r2SCAN run on Ni6GeSi2 in P-62c, interstitial carbon finished: C binding energy (one added atom) = -2.75 eV, relaxation volume Ω_rel of an interstitial carbon atom = 10.9 Å^3, change in total magnetization of the cell upon insertion of one C atom = 0.00 μ_B
r2SCAN run on Pd8Sn2As in P4/mmm, interstitial carbon finished: C binding energy (one added atom) = -2.35 eV, relaxation volume Ω_rel of an interstitial carbon atom = 13.3 Å^3, change in total magnetization of the cell upon insertion of one C atom = 0.00 μ_B
r2SCAN run on Ni3Si in Pm-3m, interstitial carbon finished: C binding energy (one added atom) = -2.19 eV, relaxation volume Ω_rel of an interstitial carbon atom = 9.4 Å^3, change in total magnetization of the cell upon insertion of one C atom = 0.00 μ_B
r2SCAN run on Ni5Ga3Al2 in R-3m, interstitial carbon finished: C binding energy (one added atom) = -2.82 eV, relaxation volume Ω_rel of an interstitial carbon atom = 11.0 Å^3, change in total magnetization of the cell upon insertion of one C atom = 0.00 μ_B
r2SCAN run on ThNi in Pnma, interstitial carbon finished: C binding energy (one added atom) = -0.04 eV, relaxation volume Ω_rel of an interstitial carbon atom = 4.7 Å^3, change in total magnetization of the cell upon insertion of one C atom = -2.05 μ_B
r2SCAN run on B2 NiAl in Pm-3m, interstitial C finished: C binding energy (one added atom) = -2.83 eV, relaxation volume Ω_rel of an interstitial carbon atom = 9.3 Å^3, change in total magnetization of the cell upon insertion of one C atom = 0.00 μ_B
r2SCAN run on Ni4SnGe3 in Pmn21, interstitial C finished: C binding energy (one added atom) = -3.20 eV, relaxation volume Ω_rel of an interstitial carbon atom = 12.0 Å^3, change in total magnetization of the cell upon insertion of one C atom = 0.00 μ_B